Calculated properties

## In2Se [P63/mmc], Pb substituting for In, 1 in 16
r²SCAN results
substitution energy: 0.51 eV

## tetragonal Cu₈Ti [I4/mmm]
PET-OMat-S (machine-learned potential) results
shear modulus (Hill average): 39.42 GPa
Young's modulus (Hill average): 108.0 GPa
elastic constant C11: 199.8 GPa
elastic constant C12: 80.22 GPa
elastic constant C13: 132.3 GPa
elastic constant C33: 163.2 GPa

## monoclinic Si₈GeCSn₆ [Cm]
r²SCAN results
mean distance from Ge to its 4 nearest neighbours: 2.614 Å
mean distance from C to its 4 nearest neighbours: 2.298 Å

## tetragonal InAu₅Ge [P4/mmm], In-site Sn, site fraction 1/4
HSE06 results
remark: doubtful: it includes the strain energy of another functional's geometry
substitution energy: 0.43 eV